With rev-vdW-DF2, we obtain for SiO adsorbed on (112)-oriented, Si-terminated tetragonal MoSi<sub>2</sub> after prior adsorption of 14.5 O atoms/nm² (simulation cell of 1.24 nm² in the surface plane) (remark: the surface itself rearranges; the layer rearranges into a higher form than its reference, and a lower one may exist; the layer has a lower arrangement that the search missed; may include a further rebuilding of the surface) a minimum adsorbate–surface O–Si distance of 1.67 Å, a shortest bond from adsorbate Si to surface Si of 2.41 Å, a minimum adsorbate–surface Si–Mo distance of 2.79 Å and an O-Si bond length of the adsorbed species of 1.69 Å.